Computed values

WMo2S2Se4 (Cm) (+2.4% uniaxial strain along [010]) was studied in GFN1-xTB (tight binding), where its average volume per atom equals 18.9 Å3/atom.

Within GGA-PBEsol, ZrZn2O4 (Pbam) (remark: without LO-TO splitting) is found to have a highest Γ-point phonon frequency of 670 cm⁻¹.

Within r²SCAN, Pt3SnGe2 (P6/mmm) (using the SnCo3Ge2 cell parameters) is found to have an avg. NN distance rNN of 2.426 Å and a ⟨d⟩ from the Pt site to its 10 NNs of 2.496 Å.

Pb3HgSTe3 (R3m) was studied in rev-vdW-DF2 (remark: without LO-TO splitting), where its highest Γ-point phonon frequency equals 180 cm⁻¹.

Sc2SbTe (P4/mmm) was studied in PET-OMAD-S (machine-learned potential) (remark: without LO-TO splitting), where its highest Γ-point phonon frequency equals 230 cm⁻¹.

Ti4S5 (I4/m) was studied in GFN1-xTB (tight binding), where its average volume per atom equals 17.2 Å3/atom.

Within r²SCAN, Ga5ScN6 (Cm) is found to have a one-third of the trace of the high-frequency dielectric tensor of 5.735 and a polarization-averaged long-wavelength refractive index of 2.395.

alpha-germanium selenide ((001) biaxial strain, ε = -0.5%) was studied in r2SCAN+rVV10, where its longest Se–neighbour distance in the first coordination sphere equals 2.560 Å and its perpendicular strain ε⊥ along the (001) normal equals 0.625 %.